Computed values

Al₂C₃Ti₅ MAX phase, (10-11) surface plane, top layer half a plane of Ti, then Al, Ti and Ti
functional: r²SCAN
work function: 3.58 eV

Al₃Co₄Ge (Pmmm, #47), (011) surface plane, top layer CoAl, then CoAl and CoGe
functional: r²SCAN
work function: 4.16 eV

As₂Co₂La (I4/mmm, #139), (101) surface plane, top layer half a plane of La, then Co
functional: r²SCAN
work function: 2.95 eV

AuCu₄Y (F-43m, #216), (100) surface plane, top layer half a plane of Au, then 2 Cu
functional: r²SCAN
work function: 4.44 eV

AgCu₄Sm (F-43m, #216), (110) surface plane, top layer half a plane of Cu, then SmCu₂Ag
functional: r²SCAN
work function: 3.78 eV

GeNiY (Pnma, #62), (001) surface plane, top layer half a plane of Y, then NiGe
functional: r²SCAN
work function: 3.63 eV

La3Ni2As2N3 (I4/mmm), (101) surface, ending in Ni over As
functional: r²SCAN
work function: 3.41 eV

As₄Ca₃ (Fdd2, #43), (130) surface plane, top layer half a plane of As, then 2 Ca (out of 3 Ca) and 2 As
functional: r²SCAN+rVV10
work function: 3.87 eV

TiTaN (Pnma), (100) surface, ending in half a plane of TiN over TiN
functional: r²SCAN
work function: 2.70 eV

B₇Fe₂ (Pbam, #55), (010) surface plane, top layer B, then FeB, B and B
functional: r²SCAN
work function: 5.39 eV

AsMgPt₅ (P4/mmm, #123), (100) surface plane, top layer half a plane of MgPt₂, then Pt₃As
functional: r²SCAN
work function: 4.80 eV

AuCaPt₄ (F-43m, #216), (111) surface plane, top layer Ca, then Pt
functional: r²SCAN
work function: 3.27 eV